Simulation summary

Q: What does r2SCAN meta-GGA give for an interstitial C atom close to the interface between SiO2 and 4H-SiC(11-20) (defect bonded to 1 C and 2 Si at q = +2 and to 1 C and 2 Si at q = -2, located in amorphous SiO2 0.9 Å from interface 1) (remark: one site in one model; includes a wider rearrangement of the stack; its depth differs with its charge; the same calculation in HSE06 missed its lab check)?
A: The effective correlation energy U (charge +1) is 0.87 eV.

Q: What does optB88-vdW//rev-vdW-DF2 give for a (102)-oriented surface of rhodium silicide (RhSi) (space group Pnma) (outer planes as cut: Rh/Si/RhSi/Si at depths of 0.0/0.1/0.5/0.8 Å, axes: 5.6 × 3.1 × 6.4 Å) (remark: not checked against measurements)?
A: The work function is 5.0 eV.

Task: estimate the PBEsol + spin-orbit coupling + Landauer transport result for W solute at the Ir Σ5(210)[001] STGB (fcc) (solute in place of Ir, solute density per area 3.03 nm⁻²) (remark: the same calculation in r2SCAN missed its lab check on pure metals' clean boundaries; may not be converged).
Answer: specific resistance added to the clean boundary's 0.197 fΩ m², specific resistance 0.694 fΩ m², mean electron reflection probability 57.6 % and Landauer conductance per area 0.8301 ×10¹⁵ S/m²

Q: What does r2SCAN + spin-orbit coupling give for Pt5Ca (space group P6/mmm) (crystal structure from r2SCAN)?
A: The product ρλ of resistivity and mean free path (constant mean free path, along a) is 16.5 ×10⁻¹⁶ Ω m², the product ρλ of resistivity and mean free path (constant mean free path, along c) is 10.7 ×10⁻¹⁶ Ω m² and the product ρλ of resistivity and mean free path (constant mean free path, from the conductivity's mean over directions) is 14.0 ×10⁻¹⁶ Ω m².

Q: What does LAK with a full core hole on r2SCAN geometries give for an O atom (neighbours Ga at 1.84 Å (which has 4 O), Zn at 1.94 Å (4 O), In at 2.08 Å (5 O); 3.29 Å from the defect) at an O vacancy (charge 0; the missing O was bonded to 1 In, 1 Ga and 1 Zn; nearest metals Zn at 1.6 Å, Ga at 1.8 Å, In at 2.5 Å, Zn at 2.6 Å and In at 3.1 Å) in InGaZnO4 (amorphous, low density, 5.24 g/cm³) (spectrum broadened by 1 eV, photon energies calibrated using the experimental ZnO peak) (remark: such values missed their lab check; a learned potential made the glass)?
A: The onset of the O K-edge absorption (where the cross-section reaches 0.25 Mb) is 532.11 eV, the centroid of the O K-edge absorption (over 528 to 548 eV) is 538.23 eV, the peak energy of the O K-edge absorption (1st of 2 peaks) is 535.9 eV and the peak energy of the O K-edge absorption (2nd of 2 peaks) is 542.1 eV.

Q: What does r2SCAN meta-GGA give for an extra La atom in amorphous Ta4N5 (relaxed from the largest voids, mean over sites) (remark: this method missed its lab check; a learned potential made the glass; other atoms move most in some hops; the glass settled further at some sites; single hops understate the barrier to diffusion)?
A: The barrier of the easiest single hop is 2.33 eV and the solution energy at the easiest hop's saddle (against bulk La) is 1.33 eV.

Task: estimate the r2SCAN meta-GGA result for polar orthorhombic (Pca21) HfO2 (film orientation (111), biaxial strain -2%, domain state: single, tensor axes: 1 = long axis, 3 = P direction from the fluorite reference) (remark: not checked against measurements).
Answer: elastic constant C11 448 GPa, elastic constant C22 436 GPa, elastic constant C33 419 GPa, elastic constant C23 146 GPa, elastic constant C13 139 GPa and elastic constant C12 182 GPa

Task: estimate the r2SCAN ΔSCF on r2SCAN+rVV10 geometries result for an F atom (bonded to Si of the surface; accepting an H bond from F) of reacted XeF2 (split into Xe (with no bond to the surface), F (on Si) and HF (with H from the slab, with no bond to the surface)) on H-terminated Si(111) (one H per top-layer Si atom) (coverage = 0.87/nm2) (remark: its lab check passed, but had no case like this; other products may be lower).
Answer: core-level F 1s binding energy (from the vacuum level of the adsorbate-free surface, calibrated to one measured line) 690.72 eV

Task: estimate the PBE0-D3(BJ)//ωB97X-D3(BJ) result for H⁻ formation from gaseous GeHCl by electron-induced ion-pair dissociation, leaving GeCl⁺ (remark: not checked against measurements).
Answer: thermochemical threshold energy at 0 K 9.52 eV

Q: What does r2SCAN-D4//ωB97X-D3(BJ) give for dissociative electron ionisation of isolated Sn(OH) (products: Sn, OH⁺, 2 e⁻) (remark: not checked against measurements; an atom's spin-orbit lowering may be too small)?
A: The thermochemical threshold energy at 0 K is 16.71 eV.

Task: estimate the r2SCAN meta-GGA result for Co in an interstitial position in titanium mononitride (TiN) (space group Fm-3m) (remark: not checked against measurements).
Answer: solution energy (against bulk Co) 6.16 eV

Q: What does RPBE give for an ordered alloy with S on 1 of 8 N sites in AlN (space group P63mc) (wurtzite structure, neutral Al8N7S cell of symmetry P3m1, in tension along [0001], other stresses relaxed) (remark: not checked against measurements; earlier instabilities weren't tested)?
A: The ideal tensile strength (first peak of the true stress) is 24.9 GPa, the engineering tensile strain at the peak stress is 11.2 % and the change in the ideal tensile strength from the pure host's is -29.8 %.